First-principles data

* bare Mo(110) surface, reaction MoOF4 → MoF4* + O*, 1.12 nm² cell: r2SCAN+rVV10 (remark: this method missed its lab check on barriers; a higher saddle may lie on the way; a lower path may exist) transition-state energy relative to the separated reactants -4.09 eV, highest energy barrier from a minimum lying on the path itself 0.07 eV
* bare W(110) surface, reaction HfCp(NMe2)3 → Hf(C5H5)(NMe2)2* + NMe2* (HfCp(NMe2)3 = (cyclopentadienyl)tris(dimethylamido)hafnium) at a full inhibitor layer of 3-hexyne (bound by hexyne → C6H9* + ½ H2; 3.4 per nm²), 1.48 nm² cell: rev-vdW-DF2//r2SCAN+rVV10 (remark: not checked against measurements; from a constrained structure, not a true saddle; the inhibitors move aside, over an unknown barrier) transition-state energy relative to the separated reactants 4.19 eV, transition-state energy relative to the adsorbed state 4.90 eV, change in transition-state energy due to the inhibitor (inhibited − uninhibited, most favorable site on each) 6.57 eV
* amorphous Si3N4 with 4.3 NH2 and 4.3 NH per nm², reaction N-H* + Ru(tmm)(CO)3 → N-Ru(CO)3(tmm·H)* (Ru(tmm)(CO)3 = tricarbonyl(trimethylenemethane)ruthenium) at a full inhibitor layer of methanesulfonic acid (bound by MeSO3H + NH2* → CH3SO3* + NH3; 3.4 per nm²), 1.16 nm² cell: HSE06-D3(BJ)//r2SCAN+rVV10 (remark: not checked against measurements; a higher saddle may lie on the way; from a constrained structure, not a true saddle; its edge-sharing tetrahedra may be unusually reactive; one patch of a glass that a learned potential made; the slab has a lower form; the true top may be higher) transition-state energy relative to the separated reactants 2.36 eV, transition-state energy relative to the adsorbed state 3.04 eV, change in transition-state energy due to the inhibitor (inhibited − uninhibited, most favorable site on each) 2.01 eV
* amorphous HfO2 with 6.7 OH/nm², reaction O-H* + Hf(NMe2)4 → O-Hf(NMe2)3* + HNMe2 (Hf(NMe2)4 = tetrakis(dimethylamido)hafnium) at a full inhibitor layer of hexamethyldisilazane (bound by SiMe3(NHSiMe3) + H* → SiC3H9* + SiC3H11N; 2.5 per nm²), 1.19 nm² cell: ωB97M-V//r2SCAN+rVV10 (remark: not checked against measurements; one patch of a glass that a learned potential made; the top may be a constrained point on the way into the layer) transition-state energy relative to the separated reactants 0.65 eV, transition-state energy relative to the adsorbed state 1.57 eV, change in transition-state energy due to the inhibitor (inhibited − uninhibited, most favorable site on each) 2.78 eV